Computed values

PBE0-D3(BJ)//ωB97X-D3(BJ) run on ion-pair production in the gas phase (e + SbH₂(NH₂) → SbH₂⁺ + NH₂⁻ + e) (remark: not checked against measurements) finished: Eth (thermochemical, 0 K) = 10.67 eV
B2GP-PLYP-D3(BJ)//ωB97X-D3(BJ) run on gas-phase dissociative ionization e⁻ + TiCpBr → TiBr + Cp⁺ + 2 e⁻ (remark: not checked against measurements) finished: Eth (thermochemical, 0 K) = 12.92 eV